{"formula": "otherwise adsorbate-free Si(001)-(2×1)", "case": "reaction H* + H* → H2(g) (recombinative desorption) at neighbouring atoms of two dimers in one row (Si-H and Si-H), in-plane supercell area 2.36 nm²", "xc": "r2SCAN+rVV10", "remark": "not checked against measurements; a bare dimer is flat rather than buckled in some state; includes a rearrangement after desorption; the reference surface relaxed to a lower form", "desorption energy of the gaseous product [eV]": -0.16}
{"formula": "silanol-terminated SiO₂(101) in the α-cristobalite structure, α_OH = 4.9 OH/nm² (single silanols only)", "case": "reaction O-Hf(NEtMe)3* + H2Se → O-Hf(NEtMe)2(SeH)* + HNEtMe (co-reactant's ligand exchange; following O-H* + Hf(NEtMe)4 → O-Hf(NEtMe)3* + HNEtMe; the grafted Hf is bonded to one O and one OH of the surface), in-plane supercell area 1.63 nm²", "xc": "r2SCAN+rVV10", "remark": "not checked against measurements; includes a rearrangement after desorption; other bonds change too", "desorption energy of the gaseous product [eV]": -0.54}
{"formula": "β-Si₃N₄(0001) with 6.0 × 10¹⁴ NH₂/cm² and 6.0 × 10¹⁴ NH/cm²", "case": "etch step (*N)2(*NH)Si(OH) + HF(g) + H2O(g) → (*N)2SiF(OH)···*NH2 + H2O(g) (HF adding across the Si-N back bond (to *NH), with H2O as the proton's relay), A_cell = 1.50 nm²", "xc": "r2SCAN+rVV10", "remark": "not checked against measurements; a better way to the gas may need less", "desorption energy of the gaseous product [eV]": 0.74}
{"formula": "hydroxylated monoclinic HfO2(001), with 7.6 bridging OH per nm²", "case": "reaction O-H* + WF6 → O-WF5* + HF (first ligand exchange), A_cell = 1.06 nm²", "xc": "r2SCAN+rVV10", "remark": "not checked against measurements; includes a rearrangement after desorption; other bonds change too", "desorption energy of the gaseous product [eV]": -0.91}
{"formula": "fluorine-passivated β-Ga₂O₃(010) with 11.6 fluorine atoms per nm²", "case": "ligand transfer F* + CCl4 → Cl* + CFCl3, which hands Cl to a top Ga atom (originally bonded to 3 F and 2 O), 1.37 nm² slab cell", "xc": "RPBE//r2SCAN+rVV10", "remark": "not checked against measurements; includes a rearrangement after desorption; the ligand ends on another atom; the surface is metastable, as it has a lower form", "desorption energy of the gaseous product [eV]": -0.98}
{"formula": "AlN(10-10) surface passivated with one fluorine atom on every top-layer aluminum and one hydrogen atom on every top-layer nitrogen", "case": "etch step *AlF + *N + HF(g) + H2O(g) → *AlF-F + *N-H + H2O(g) (HF splitting its H-F bond over AlF and N, with H2O as the proton's relay), A_cell = 0.93 nm²", "xc": "HSE06-D3(BJ)//r2SCAN+rVV10", "remark": "not checked against measurements; a better way to the gas may need less", "desorption energy of the gaseous product [eV]": 0.62}
{"formula": "Si(001)-(2×1)-Cl surface, one P atom located just below the surface reaction site", "case": "reaction SiH4(g) + Cl* → H* + SiH3Cl(g) (exchange with a surface group; the two bonds swap partners) at a surface Si atom, in-plane supercell area 2.36 nm²", "xc": "rev-vdW-DF2//r2SCAN+rVV10", "remark": "not checked against measurements; includes a rearrangement after desorption", "desorption energy of the gaseous product [eV]": -0.20}
{"formula": "Mo(110) with 3.6×10¹⁴ cm⁻² I adsorbed on the terrace", "case": "etch step *MoI2 + *I → MoI3(g) (the Mo is an adatom, and takes I from the terrace), 1.12 nm² slab cell", "xc": "RPBE//r2SCAN+rVV10", "remark": "not checked against measurements; the open-shell product is less sure", "desorption energy of the gaseous product [eV]": 4.26}
{"formula": "TiN(111), with a full layer of O in the places of the next N, and H on one O in three", "case": "etch step *Ti + *OH + HCl(g) → *Ti-Cl + H2O(g) (HCl turning OH into H2O), 0.93 nm² slab cell", "xc": "RPBE//r2SCAN+rVV10", "remark": "not checked against measurements; a better way to the gas may need less; a surface atom is also pulled from its site", "desorption energy of the gaseous product [eV]": 0.18}
{"formula": "hydroxylated α-Al2O3(1-102), with 4.1 terminal OH and 4.1 bridging OH per nm²", "case": "etch step *Al + *OH + HBr(g) → *Al-Br + H2O(g) (HBr turning OH into H2O), 1.22 nm² slab cell", "xc": "rev-vdW-DF2//r2SCAN+rVV10", "remark": "not checked against measurements; a better way to the gas may need less", "desorption energy of the gaseous product [eV]": 1.40}
{"formula": "Si(001)-(2×1):Cl", "case": "reaction Si2H6(g) + Cl* → SiH3* + SiH3Cl(g) (exchange with a surface group; the two bonds swap partners) at a surface Ge atom next to Si, in-plane supercell area 2.36 nm²", "xc": "RPBE//r2SCAN+rVV10", "remark": "not checked against measurements; includes a rearrangement after desorption", "desorption energy of the gaseous product [eV]": -1.18}
{"formula": "hydroxylated monoclinic ZrO2(-111), with 2.3 terminal OH, 2.3 bridging OH and 2.3 H2O per nm²", "case": "etch step *Zr + *OH + HF(g) → *Zr-F + H2O(g) (HF turning OH into H2O), 1.33 nm² cell", "xc": "r2SCAN+rVV10", "remark": "not checked against measurements; a better way to the gas may need less", "desorption energy of the gaseous product [eV]": 1.20}
{"formula": "Nb(110) with 0.8 Br per nm² on its terrace", "case": "etch step *NbBr + *Br → NbBr2(g) (the Nb is an adatom, and takes Br from the terrace), 1.23 nm² cell", "xc": "rev-vdW-DF2//r2SCAN+rVV10", "remark": "not checked against measurements; the open-shell product is less sure", "desorption energy of the gaseous product [eV]": 5.76}
{"formula": "GaN (0001) face bearing NH₃ on one in four first-layer Ga atoms and NH₂ on all the others", "case": "etch step *Ga + *NH2 + HF(g) → *Ga-F + NH3(g) (HF turning NH2 into NH3), 1.05 nm² slab cell", "xc": "HSE06-D3(BJ)//r2SCAN+rVV10", "remark": "not checked against measurements; includes a rearrangement after desorption; the polar slab has an unscreened field", "desorption energy of the gaseous product [eV]": -1.17}
{"formula": "fluorinated wurtzite ZnO(10-10), with 11.9 F per nm²", "case": "ligand transfer F* + HCl → Cl* + HF, which hands Cl to a top Zn atom (originally bonded to 4 F and 1 O), 1.34 nm² cell", "xc": "rev-vdW-DF2//r2SCAN+rVV10", "remark": "not checked against measurements; includes a rearrangement after desorption; the surface is metastable, as it has a lower form", "desorption energy of the gaseous product [eV]": -0.13}
{"formula": "otherwise bare Si(001)-2×1 with one C atom in the nearest like top site that isn't bonded to the site", "case": "reaction H* + H* → H2(g) (recombinative desorption) at neighbouring atoms of two dimers in one row (Si-H and Si-H), in-plane supercell area 2.36 nm²", "xc": "r2SCAN+rVV10", "remark": "not checked against measurements; a bare dimer is flat rather than buckled in some state; a state with two lone dangling bonds may have a lower, spin-polarized form; includes a rearrangement after desorption", "desorption energy of the gaseous product [eV]": -0.07}